HfMoN₂ (Pnma), isolated Ta impurity / DFT-r2SCAN (remark: it replaces Mo) / heat of solution at saturation: 0.28 eV / change of volume: 1.7 Å³ per solute atom
Hf₅Al₃N (P6₃/mcm), isolated Si impurity / DFT-r2SCAN (remark: it replaces Al) / heat of solution at saturation: 0.09 eV / change of volume: -4.5 Å³ per solute atom
Mg₂CoIr₅B₂ (P4/mbm), isolated Fe impurity / DFT-r2SCAN (remark: it replaces Co) / heat of solution at saturation: 0.05 eV / change of volume: 0.6 Å³ per solute atom / solute moment: 3.3 μB
Ta₃GaC₂ (P6₃/mmc), isolated Al impurity / DFT-r2SCAN (remark: it replaces Ga) / heat of solution at saturation: 0.03 eV / change of volume: 0.3 Å³ per solute atom